Calculated properties

Within r2SCAN+rVV10, a cubic BaZrO$_3$(100)/tetragonal GeO$_2$(100) junction, fit 2 is found to have a work of separation of 0.622 J/m², a shortest distance across of 2.48 Å and an interface dipole of -0.354 eV.

Ta on GaSb(001) was studied in r²SCAN, where its interface energy equals 0.758 J/m².

a cubic GeTe(100)/cubic BaSnO$_3$(100) stack was studied in r2SCAN+rVV10 with HSE06 band edges, where its valence offset (film less substrate) equals 3.18 eV and its conduction offset (film less substrate) equals 0.875 eV.

Within r2SCAN+rVV10, a trigonal Co$_2$AlSi$_2$(01$\bar{1}$1)/cubic MgO(100) junction (remark: this method failed a lab check: work of separation) is found to have a work of separation of 0.965 J/m².